Simulation summary

| formula | system | functional | remark | result |
|---|---|---|---|---|
| amorphous Zn0.54Ge0.26W0.2Ox | - | r2SCAN+rVV10 | a learned potential made the glass; this method failed its lab check; its conductivities tend to be low | Allen-Feldman thermal conductivity at 100 K 0.359 W m-1 K-1; Allen-Feldman thermal conductivity at 150 K 0.452 W m-1 K-1; Allen-Feldman thermal conductivity at 200 K 0.511 W m-1 K-1; Allen-Feldman thermal conductivity at 250 K 0.551 W m-1 K-1; Allen-Feldman thermal conductivity at 400 K 0.618 W m-1 K-1; Allen-Feldman thermal conductivity at 500 K 0.640 W m-1 K-1 |
| amorphous hafnium silicon zirconium oxide (Si/(Hf+Si+Zr) = 0.26, Zr/(Hf+Si+Zr) = 0.07) | - | r2SCAN+rVV10 | a learned potential made the glass | ⟨Z*⟩ of Hf 4.82 e; ⟨Z*⟩ of O -2.24 e; ⟨Z*⟩ of Si 3.51 e; ⟨Z*⟩ of Zr 4.87 e |
| amorphous aluminum-hafnium-oxygen (25 at.% Al, 12.5 at.% Hf and 62.5 at.% O) | Ti atom occupying an Al site (Ti_Al), average over sites | HSE06 hybrid DFT | this method failed its lab check; a learned potential made the glass | effective Hubbard U in charge state 0 1.60 eV |
| amorphous Nb0.71Te0.29Ox | - | r2SCAN+rVV10 | a learned potential made the glass | mass density 4.62 g/cc |